DFT results

Al2GaP3 (P3m1) by the study of doping limits (r²SCAN, against HSE06's band edges) -> p-type Fermi level limit above E_v -0.20 eV, E_CBM − E_pin for n-type doping -0.55 eV, higher of the two doping limits, each measured into the gap from its band edge -0.20 eV
SnZnRb2Se4 (I-42m) by DFT-r2SCAN -> magnetic moment per atom 0.00 μ_B/atom
(001) AlNbIr2 surface (P4/mmm) by DFT-r2SCAN -> surface energy 2.76 J/m²
(0001) ZnPd4 surface (R-3m) by r²SCAN+rVV10 -> surface energy 1.70 J/m²